Relaxed structures from a DFT study of Mn substituting for Cu at the coincidence interface of Al-terminated θ-CuAl2(001) with Ti(0001)

They can include metastable forms and reference structures, such as a clean host or a free molecule. Learned potentials proposed many of the starting structures, and made any amorphous part.

A slab (Al60Cu29MnTi60, net moment 13.8 μB), relaxed in r2SCAN with the first 33 atoms held:
150
Lattice="6.0007 6.0007 0 -12.0015 6.0007 0 0 0 32.61" pbc="T T F"
Ti -7.492 8.605 13.248
Ti 0.922 6.165 13.272
Ti -0.301 1.353 13.446
Ti -3.84 4.972 13.382
Ti 3.599 5.186 13.503
Ti -0.138 8.637 13.491
Ti -2.746 9.723 13.536
Ti -0.957 4.064 13.693
Ti -9.323 6.45 13.74
Ti -4.796 7.582 13.754
Ti 1.766 3.114 14.02
Ti -6.548 5.341 14.112
Ti -2.065 6.854 14.126
Ti -3.009 1.9 14.181
Ti -5.499 10.45 14.173
Cu -2.578 4.207 15.581
Cu 0.561 7.338 15.555
Cu -8.02 9.751 15.587
Al -4.906 3.702 15.719
Cu -11.01 6.674 15.705
Al -6.831 7.6 15.739
Al 1.985 5.353 15.826
Al -0.518 2.738 15.978
Al -9.131 5.097 15.972
Al 4.624 6.164 15.962
Al -4.099 6.186 16.127
Cu -3.94 8.69 16.074
Al -1.425 8.85 16.081
Al -0.828 5.589 16.41
Cu -6.556 5.29 16.787
Al -9.556 8.259 16.788
Al -5.887 10.033 16.922
Al -3.26 1.994 16.977
Mn -4.886 6.173 4.92
Ti -6.988 4.314 6.591
Ti 2.477 6.722 6.62
Ti -7.74 7.025 6.639
Ti 1.314 1.819 6.68
Ti -4.112 3.574 6.718
Ti 0.651 4.703 6.685
Ti -2.341 5.448 6.681
Ti 5.42 5.866 6.681
Ti -2.989 8.24 6.695
Ti -5.79 8.953 6.667
Ti -1.357 2.517 7.035
Ti -9.74 4.928 7.004
Ti 3.455 3.717 7.076
Ti -0.159 7.317 7.095
Ti -4.931 6.164 7.311
Ti -5.798 3.295 8.873
Ti 1.519 3.35 8.939
Ti -1.012 4.455 8.9
Ti 3.793 5.677 8.854
Ti -9.42 6.851 8.913
Ti -5.667 10.614 8.947
Ti -3.277 2.186 8.964
Ti -6.906 5.781 9.034
Ti -2.1 6.97 8.979
Ti -4.576 8.122 9.046
Ti -0.105 1.271 9.242
Ti 1.144 6.014 9.178
Ti -7.235 8.431 9.212
Ti -2.466 9.66 9.182
Ti -3.648 4.813 9.389
Ti 3.306 3.905 11.02
Ti -0.277 7.491 10.976
Ti -1.509 2.703 11.237
Ti -9.873 5.062 11.203
Ti -5.094 6.329 11.192
Ti -6.721 4.164 11.448
Ti 2.924 6.58 11.368
Ti -4.185 3.019 11.546
Ti 0.685 4.219 11.467
Ti -1.809 5.377 11.479
Ti -7.74 6.648 11.48
Ti -10.266 7.72 11.477
Ti -5.462 8.995 11.491
Ti -6.542 11.454 11.505
Ti -2.932 7.878 11.598
Cu 3.406 4.475 17.832
Cu -5.538 7.42 17.821
Cu 0.263 1.404 17.893
Cu -2.691 4.443 17.917
Cu 0.356 7.347 17.906
Cu -2.44 10.129 17.973
Al -9.607 6.294 18.851
Al -7.687 8.305 18.956
Al -4.678 3.399 19.114
Al 1.313 3.462 19.082
Al -3.651 6.409 19.099
Al -4.542 9.354 19.099
Al -1.657 2.402 19.156
Al -6.573 5.37 19.223
Al -0.63 5.359 19.175
Al 2.407 6.39 19.16
Al -1.659 8.226 19.214
Al -6.542 11.329 19.173
Cu 0.393 1.384 20.259
Cu -8.63 4.403 20.311
Cu -2.658 4.397 20.324
Cu 3.395 4.362 20.262
Cu -5.655 7.433 20.268
Cu 0.394 7.377 20.315
Al -3.576 2.35 21.51
Al -6.585 3.437 21.503
Al -0.59 3.458 21.513
Al 1.325 5.33 21.52
Al -10.653 5.359 21.458
Al -4.7 5.366 21.496
Al -1.672 6.439 21.531
Al 4.319 6.436 21.481
Al -7.705 6.468 21.486
Al -3.58 8.341 21.51
Al -9.605 8.368 21.471
Al -6.588 9.443 21.473
Cu 0.352 1.4 22.656
Cu -8.633 4.4 22.729
Cu -2.653 4.413 22.729
Cu 3.379 4.394 22.701
Cu -5.638 7.409 22.681
Cu 0.386 7.385 22.712
Al -9.554 6.481 23.75
Al -6.587 5.351 23.774
Al -1.702 8.34 23.787
Al -4.689 9.477 23.772
Al -6.57 11.365 23.839
Al -1.69 2.351 23.853
Al -4.707 3.434 23.874
Al 1.335 3.429 23.869
Al -0.591 5.352 23.901
Al 2.423 6.43 23.88
Al -3.627 6.469 23.897
Al -7.639 8.365 23.89
Cu 0.396 1.369 25.126
Cu -2.674 4.448 25.203
Cu 3.401 4.364 25.203
Cu -5.628 7.422 25.17
Cu 0.358 7.415 25.18
Al -10.385 5.343 26.049
Al -3.529 2.307 26.098
Al -0.572 3.442 26.116
Al -6.867 3.47 26.076
Al -4.906 5.233 26.058
Al 1.269 5.286 26.114
Al -7.678 6.244 26.072
Al 4.311 6.481 26.097
Al -1.799 6.632 26.085
Al -9.479 8.181 26.067
Al -3.572 8.601 26.073
Al -6.371 9.607 26.062

A slab (Al60Cu29MnTi60, net moment 17.1 μB), relaxed in r2SCAN with the first 33 atoms held:
150
Lattice="6.0007 6.0007 0 -12.0015 6.0007 0 0 0 32.61" pbc="T T F"
Ti -7.492 8.605 13.248
Ti 0.922 6.165 13.272
Ti -0.301 1.353 13.446
Ti -3.84 4.972 13.382
Ti 3.599 5.186 13.503
Ti -0.138 8.637 13.491
Ti -2.746 9.723 13.536
Ti -0.957 4.064 13.693
Ti -9.323 6.45 13.74
Ti -4.796 7.582 13.754
Ti 1.766 3.114 14.02
Ti -6.548 5.341 14.112
Ti -2.065 6.854 14.126
Ti -3.009 1.9 14.181
Ti -5.499 10.45 14.173
Cu -2.578 4.207 15.581
Cu 0.561 7.338 15.555
Cu -8.02 9.751 15.587
Al -4.906 3.702 15.719
Cu -11.01 6.674 15.705
Al -6.831 7.6 15.739
Al 1.985 5.353 15.826
Al -0.518 2.738 15.978
Al -9.131 5.097 15.972
Al 4.624 6.164 15.962
Al -4.099 6.186 16.127
Cu -3.94 8.69 16.074
Al -1.425 8.85 16.081
Al -0.828 5.589 16.41
Cu -6.556 5.29 16.787
Al -9.556 8.259 16.788
Al -5.887 10.033 16.922
Al -3.26 1.994 16.977
Ti 1.291 1.764 6.705
Ti -4.209 3.477 6.729
Ti -7.113 4.208 6.684
Ti 0.59 4.645 6.699
Ti -2.312 5.387 6.724
Ti 5.414 5.86 6.712
Ti 2.497 6.61 6.669
Ti -7.819 7.063 6.73
Ti -3.011 8.258 6.731
Ti -5.902 8.992 6.726
Ti -9.769 4.905 6.95
Ti -1.366 2.504 6.964
Ti 3.437 3.701 6.994
Ti -4.955 6.111 6.997
Ti -0.178 7.304 7.015
Ti -3.258 2.195 8.941
Ti -5.85 3.232 8.899
Ti 1.543 3.348 8.92
Ti -1.048 4.392 8.918
Ti 3.775 5.617 8.873
Ti -6.839 5.787 8.943
Ti -9.45 6.772 8.927
Ti -4.648 7.996 8.943
Ti -2.086 6.976 8.958
Ti -5.63 10.598 8.953
Ti -0.152 1.29 9.226
Ti 1.098 6.029 9.156
Ti -7.314 8.46 9.223
Ti -2.555 9.688 9.178
Ti -3.733 4.867 9.272
Ti -0.31 7.457 11.024
Ti 3.271 3.886 11.082
Ti -1.538 2.675 11.282
Ti -9.908 5.041 11.298
Ti -5.113 6.288 11.256
Ti -6.771 4.15 11.419
Ti 0.648 4.221 11.444
Ti -1.873 5.353 11.448
Ti 2.877 6.578 11.354
Ti -5.497 8.966 11.445
Ti 1.698 1.707 11.463
Ti -4.217 3.046 11.498
Ti 5.43 5.456 11.487
Ti -7.76 6.642 11.452
Ti -2.962 7.87 11.566
Cu 3.394 4.489 17.818
Cu -5.548 7.427 17.826
Cu 0.259 1.403 17.885
Cu -2.744 4.468 17.901
Cu 0.322 7.386 17.898
Cu -2.455 10.148 17.992
Al -9.617 6.312 18.869
Al -7.699 8.315 18.962
Al -1.665 2.417 19.128
Al -4.725 3.431 19.111
Al 1.274 3.478 19.052
Al -3.672 6.427 19.119
Al 2.383 6.418 19.146
Al -4.558 9.358 19.113
Al -6.613 5.405 19.231
Al -0.659 5.381 19.158
Al -1.685 8.242 19.226
Al -6.549 11.333 19.168
Cu 3.366 4.375 20.219
Cu 0.375 1.392 20.255
Cu -8.655 4.409 20.346
Cu -2.684 4.403 20.286
Cu -5.677 7.445 20.288
Cu 0.366 7.396 20.312
Al -9.622 8.366 21.442
Al -3.612 2.357 21.488
Al -6.613 3.445 21.531
Al -0.607 3.453 21.476
Al -10.676 5.377 21.481
Al -4.733 5.371 21.496
Al 1.28 5.354 21.482
Al -7.717 6.472 21.519
Al -1.707 6.46 21.512
Al 4.301 6.457 21.456
Al -3.621 8.354 21.544
Al -6.609 9.459 21.469
Cu 3.327 4.427 22.624
Cu 0.349 1.392 22.663
Cu -8.662 4.409 22.738
Cu -2.657 4.403 22.661
Cu -5.669 7.419 22.715
Cu 0.333 7.419 22.721
Al -1.711 2.34 23.819
Al 1.293 3.442 23.802
Al -0.599 5.358 23.833
Al -3.605 6.46 23.837
Al 2.391 6.467 23.836
Al -7.733 8.384 23.82
Al -6.629 11.346 23.812
Al -4.703 3.476 23.854
Al -6.625 5.384 23.918
Al -9.631 6.443 23.92
Al -4.706 9.461 23.919
Al -1.685 8.391 23.957
Cu 0.327 1.402 25.13
Cu -2.642 4.384 25.086
Cu 3.309 4.434 25.07
Mn -8.667 4.417 25.249
Cu -5.674 7.428 25.171
Cu 0.358 7.419 25.192
Al -3.536 2.31 26.087
Al 2.351 2.444 26.134
Al -0.588 3.473 26.066
Al -6.459 3.629 26.144
Al 1.252 5.307 26.069
Al -1.707 6.395 26.132
Al 4.301 6.434 26.11
Al -7.796 6.557 26.145
Al -4.847 11.249 26.133
Al -4.544 5.482 26.211
Al -3.56 8.291 26.16
Al -6.769 9.404 26.178

A slab (Al60Cu29MnTi60, net moment 8.8 μB), relaxed in r2SCAN with the first 33 atoms held:
150
Lattice="6.0007 6.0007 0 -12.0015 6.0007 0 0 0 32.61" pbc="T T F"
Ti -7.492 8.605 13.248
Ti 0.922 6.165 13.272
Ti -0.301 1.353 13.446
Ti -3.84 4.972 13.382
Ti 3.599 5.186 13.503
Ti -0.138 8.637 13.491
Ti -2.746 9.723 13.536
Ti -0.957 4.064 13.693
Ti -9.323 6.45 13.74
Ti -4.796 7.582 13.754
Ti 1.766 3.114 14.02
Ti -6.548 5.341 14.112
Ti -2.065 6.854 14.126
Ti -3.009 1.9 14.181
Ti -5.499 10.45 14.173
Cu -2.578 4.207 15.581
Cu 0.561 7.338 15.555
Cu -8.02 9.751 15.587
Al -4.906 3.702 15.719
Cu -11.01 6.674 15.705
Al -6.831 7.6 15.739
Al 1.985 5.353 15.826
Al -0.518 2.738 15.978
Al -9.131 5.097 15.972
Al 4.624 6.164 15.962
Al -4.099 6.186 16.127
Cu -3.94 8.69 16.074
Al -1.425 8.85 16.081
Al -0.828 5.589 16.41
Cu -6.556 5.29 16.787
Al -9.556 8.259 16.788
Al -5.887 10.033 16.922
Al -3.26 1.994 16.977
Mn -5.022 6.271 4.941
Ti -6.996 4.303 6.625
Ti 2.501 6.637 6.648
Ti 1.313 1.787 6.687
Ti -4.211 3.563 6.691
Ti 0.603 4.673 6.675
Ti -2.337 5.456 6.666
Ti 5.418 5.864 6.688
Ti -7.718 7.03 6.666
Ti -3.049 8.213 6.698
Ti -5.822 8.916 6.683
Ti -1.364 2.529 6.951
Ti 3.48 3.689 6.992
Ti -9.715 4.906 6.982
Ti -0.181 7.346 7.016
Ti -4.95 6.163 7.335
Ti -3.257 2.195 8.927
Ti -5.814 3.274 8.899
Ti 1.546 3.369 8.899
Ti -1.03 4.418 8.895
Ti 3.786 5.638 8.855
Ti -9.435 6.829 8.904
Ti -5.644 10.623 8.927
Ti -6.914 5.779 9.048
Ti -2.095 6.971 8.966
Ti 1.111 6.041 9.14
Ti -4.59 8.109 9.063
Ti -0.132 1.298 9.199
Ti -7.261 8.446 9.213
Ti -2.489 9.658 9.219
Ti -3.665 4.82 9.378
Ti -0.293 7.477 10.995
Ti 3.29 3.894 11.054
Ti -9.89 5.064 11.242
Ti -5.108 6.325 11.202
Ti -1.519 2.686 11.253
Ti 0.67 4.228 11.442
Ti 2.898 6.573 11.351
Ti 1.708 1.72 11.462
Ti -4.195 3.019 11.527
Ti -6.731 4.16 11.455
Ti -1.825 5.364 11.469
Ti 5.441 5.468 11.482
Ti -7.756 6.651 11.477
Ti -5.477 8.998 11.486
Ti -2.944 7.868 11.596
Cu 3.406 4.475 17.832
Cu -5.539 7.42 17.821
Cu 0.262 1.404 17.893
Cu -2.693 4.444 17.917
Cu 0.355 7.348 17.906
Cu -2.44 10.13 17.973
Al -9.606 6.295 18.851
Al -7.687 8.306 18.955
Al -4.679 3.4 19.114
Al 1.312 3.463 19.081
Al -3.652 6.41 19.1
Al -4.543 9.354 19.099
Al -1.658 2.402 19.155
Al -6.574 5.37 19.223
Al -0.631 5.36 19.175
Al 2.406 6.39 19.16
Al -1.66 8.226 19.214
Al -6.542 11.329 19.173
Cu 0.393 1.384 20.259
Cu -8.631 4.403 20.311
Cu -2.659 4.397 20.324
Cu 3.394 4.362 20.262
Cu -5.656 7.433 20.267
Cu 0.393 7.378 20.315
Al -3.577 2.35 21.509
Al -6.585 3.437 21.503
Al -0.591 3.458 21.512
Al 1.325 5.33 21.519
Al -10.654 5.359 21.458
Al -4.7 5.367 21.496
Al -1.673 6.439 21.53
Al 4.318 6.436 21.481
Al -7.706 6.468 21.486
Al -3.58 8.341 21.51
Al -9.605 8.368 21.471
Al -6.589 9.443 21.473
Cu 0.351 1.401 22.656
Cu -8.634 4.4 22.729
Cu -2.654 4.414 22.729
Cu 3.378 4.394 22.701
Cu -5.639 7.409 22.681
Cu 0.386 7.385 22.711
Al -9.555 6.481 23.75
Al -6.587 5.35 23.774
Al -1.702 8.34 23.787
Al -4.69 9.478 23.771
Al -6.571 11.365 23.838
Al -1.691 2.351 23.852
Al -4.708 3.434 23.873
Al 1.335 3.429 23.869
Al -0.592 5.353 23.901
Al 2.422 6.43 23.879
Al -3.627 6.47 23.897
Al -7.64 8.364 23.89
Cu 0.395 1.37 25.126
Cu -2.675 4.448 25.203
Cu 3.401 4.363 25.203
Cu -5.629 7.422 25.17
Cu 0.357 7.416 25.179
Al -10.389 5.345 26.049
Al -3.53 2.307 26.097
Al -0.572 3.444 26.115
Al -6.865 3.468 26.077
Al -4.906 5.234 26.057
Al 1.269 5.287 26.113
Al -7.68 6.241 26.071
Al 4.309 6.481 26.096
Al -1.801 6.632 26.084
Al -9.479 8.18 26.067
Al -3.571 8.603 26.072
Al -6.371 9.607 26.062
